## NiMoWB2 (Imm2, No. 44)
r²SCAN results
stiffness coefficient c44: 207 GPa
stiffness coefficient c55: 262 GPa
stiffness coefficient c66: 207 GPa

## C4H9B5La2O15 (Cc, No. 9)
r2SCAN+rVV10 results
stiffness coefficient c44: 25.2 GPa
stiffness coefficient c55: 44.9 GPa
stiffness coefficient c66: 18.2 GPa
stiffness coefficient c15: 1.6 GPa
stiffness coefficient c25: 6.7 GPa
stiffness coefficient c35: -5.0 GPa

## Pt5GaAs (P4/mmm)
r²SCAN results
stiffness coefficient c11: 281 GPa
stiffness coefficient c12: 198 GPa
stiffness coefficient c13: 181 GPa
stiffness coefficient c33: 270 GPa
stiffness coefficient c44: 75.2 GPa
stiffness coefficient c66: 110 GPa

## zinc selenite (Pbca, No. 61)
r²SCAN results
stiffness coefficient c11: 112 GPa
stiffness coefficient c12: 79.7 GPa
stiffness coefficient c13: 22.7 GPa
stiffness coefficient c22: 166 GPa
stiffness coefficient c23: 39.5 GPa
stiffness coefficient c33: 53.8 GPa

## scandium(III) selenide (C2/m, No. 12)
r²SCAN results
stiffness coefficient c46: 4.6 GPa

## LuNb6Cl18 (R-3)
r2SCAN+rVV10 results
stiffness coefficient c11: 44.8 GPa
stiffness coefficient c12: 6.6 GPa
stiffness coefficient c13: 14.5 GPa
stiffness coefficient c33: 54.7 GPa
stiffness coefficient c44: 21.1 GPa
stiffness coefficient c14: -7.3 GPa

## C14H18N4O12Zn (P-1, No. 2)
r2SCAN+rVV10 results
stiffness coefficient c24: 4.4 GPa
stiffness coefficient c25: 4.6 GPa
stiffness coefficient c26: -11.2 GPa
stiffness coefficient c34: 3.6 GPa
stiffness coefficient c35: 5.5 GPa
stiffness coefficient c36: 7.3 GPa

## C8H12FNO4S (P-1)
r2SCAN+rVV10 results
stiffness coefficient c44: 8.3 GPa
stiffness coefficient c55: 7.6 GPa
stiffness coefficient c66: 4.1 GPa
stiffness coefficient c14: 0.8 GPa
stiffness coefficient c15: -3.7 GPa
stiffness coefficient c16: -1.5 GPa

## Rh5Cr2Mo (I4/mmm, No. 139)
r²SCAN results
stiffness coefficient c11: 404 GPa
stiffness coefficient c12: 97.1 GPa
stiffness coefficient c13: 187 GPa
stiffness coefficient c33: 376 GPa
stiffness coefficient c44: 173 GPa
stiffness coefficient c66: 82.9 GPa

## Pt2IrRh2Co2 (C2/m, No. 12)
r²SCAN results
stiffness coefficient c11: 401 GPa
stiffness coefficient c12: 199 GPa
stiffness coefficient c13: 150 GPa
stiffness coefficient c22: 317 GPa
stiffness coefficient c23: 216 GPa
stiffness coefficient c33: 387 GPa

## AsTeS3 (P2_1/c, No. 14)
r2SCAN+rVV10 results
stiffness coefficient c44: 0.5 GPa
stiffness coefficient c55: 14.4 GPa
stiffness coefficient c66: 6.0 GPa
stiffness coefficient c15: 4.4 GPa
stiffness coefficient c25: 2.3 GPa
stiffness coefficient c35: -1.4 GPa

## Zn2CuRhSr4 (P-6m2, No. 187)
r2SCAN+rVV10 results
stiffness coefficient c11: 56.6 GPa
stiffness coefficient c12: 30.0 GPa
stiffness coefficient c13: 11.7 GPa
stiffness coefficient c33: 33.8 GPa
stiffness coefficient c44: 5.3 GPa

## Sn2Hg3Cs2S8 (P-1, No. 2)
r2SCAN+rVV10 results
stiffness coefficient c11: 43.5 GPa
stiffness coefficient c12: 15.1 GPa
stiffness coefficient c13: 14.3 GPa
stiffness coefficient c22: 31.4 GPa
stiffness coefficient c23: 12.4 GPa
stiffness coefficient c33: 33.7 GPa

## Sn3InSr3 (C2/m, No. 12)
r²SCAN results
stiffness coefficient c44: 20.8 GPa
stiffness coefficient c55: 23.1 GPa
stiffness coefficient c66: 13.7 GPa
stiffness coefficient c15: -0.8 GPa
stiffness coefficient c25: 2.5 GPa
stiffness coefficient c35: -0.2 GPa

## BaTaS3 (P63/mmc)
r²SCAN results
stiffness coefficient c11: 88.2 GPa
stiffness coefficient c12: 35.1 GPa
stiffness coefficient c13: 22.0 GPa
stiffness coefficient c33: 166 GPa
stiffness coefficient c44: 0.1 GPa

## BaAl2(CO3)2(OH)4·3H2O (P-1)
r2SCAN+rVV10 results
stiffness coefficient c44: 21.8 GPa
stiffness coefficient c55: 40.2 GPa
stiffness coefficient c66: 14.6 GPa
stiffness coefficient c14: -3.1 GPa
stiffness coefficient c15: -4.7 GPa
stiffness coefficient c16: -5.4 GPa

## Nb2LaN3 (Immm, No. 71)
r²SCAN results
stiffness coefficient c44: 133 GPa
stiffness coefficient c55: 113 GPa
stiffness coefficient c66: 109 GPa

## Ru2MnY2 (Immm, No. 71)
r²SCAN results
stiffness coefficient c11: 146 GPa
stiffness coefficient c12: 96.9 GPa
stiffness coefficient c13: 71.8 GPa
stiffness coefficient c22: 174 GPa
stiffness coefficient c23: 84.8 GPa
stiffness coefficient c33: 139 GPa

## Ru5MgSc4 (P4/mmm, No. 123)
r²SCAN results
stiffness coefficient c11: 231 GPa
stiffness coefficient c12: 104 GPa
stiffness coefficient c13: 104 GPa
stiffness coefficient c33: 224 GPa
stiffness coefficient c44: 50.2 GPa
stiffness coefficient c66: 45.3 GPa

## TaTeCl9 (P-1, No. 2)
r2SCAN+rVV10 results
stiffness coefficient c11: 24.2 GPa
stiffness coefficient c12: 8.5 GPa
stiffness coefficient c13: 5.6 GPa
stiffness coefficient c22: 21.4 GPa
stiffness coefficient c23: 10.5 GPa
stiffness coefficient c33: 24.2 GPa

## In2ZnTeS3 (P2/m, No. 10)
r2SCAN+rVV10 results
stiffness coefficient c44: 14.5 GPa
stiffness coefficient c55: 8.8 GPa
stiffness coefficient c66: 29.3 GPa
stiffness coefficient c15: 6.0 GPa
stiffness coefficient c25: -5.6 GPa
stiffness coefficient c35: -3.0 GPa

## CrW3P6O24 (P1, No. 1)
r2SCAN+U results
stiffness coefficient c44: 59.5 GPa
stiffness coefficient c55: 55.0 GPa
stiffness coefficient c66: 51.1 GPa
stiffness coefficient c14: -13.7 GPa
stiffness coefficient c15: 10.5 GPa
stiffness coefficient c16: -0.7 GPa

## antimony selenide (C2/m, No. 12)
r2SCAN+rVV10 results
stiffness coefficient c44: 35.9 GPa
stiffness coefficient c55: 16.7 GPa
stiffness coefficient c66: 11.1 GPa
stiffness coefficient c15: -7.6 GPa
stiffness coefficient c25: 5.1 GPa
stiffness coefficient c35: -3.6 GPa

## Cs2C3HO3N3·2H2O (Imm2, No. 44)
r²SCAN results
stiffness coefficient c44: 7.1 GPa
stiffness coefficient c55: 4.8 GPa
stiffness coefficient c66: 5.6 GPa